First-principles data

Q: What does ωB97X-D3(BJ) give for the transition structure for Mo(NH$_2$)$_2$Cl$_4$ formation from MoCl$_4$ and N$_2$H$_4$ by gas-phase oxidative addition (step 1 of the 2-step singlet mechanism) (remark: spin-contaminated)?
A: The internuclear distance R(N-N) of the bond that undergoes scission is 1.44 angstrom, the breaking N–N bond order from Mayer analysis is 0.97, the bond distance d_Mo–N of the shorter bond created by the reaction is 2.22 angstrom, the MBO of the shorter Mo–N bond formed by the reaction is 0.40, the Mo-N distance, longer of the reaction's new bonds is 2.53 angstrom and the MBO of the longer Mo–N bond formed by the reaction is 0.20.

Q: What does ωB97X-D3(BJ) give for an intermediate of the gas-phase oxidative addition MoCl4 + N2H4 → Mo(NH2)2Cl4 (triplet, with both the old and the new bonds)?
A: The internuclear distance R(N-N) of the bond that undergoes scission is 1.43 angstrom, the breaking N–N bond order from Mayer analysis is 1.01, the Mo–N distance (bond formed in the reaction) is 2.15 angstrom and the Mo–N Mayer BO (bond made in the reaction) is 0.48.

Task: estimate the ωB97X-D3(BJ) result for the gas-phase oxidative addition Co(CO)3 + N2H4 → Co(NH2)2(CO)3.
Answer: internuclear distance R(N–N) of the broken bond in the product structure 2.56 angstrom, MBO of the cleaved N–N bond in the product 0.03, Co-N distance (shorter new bond in the product) 1.85 Å, Co-N Mayer bond order (shorter new bond in the product) 1.01, Co-N distance (longer new bond in the product) 1.94 Å and Co-N Mayer bond order (longer new bond in the product) 0.87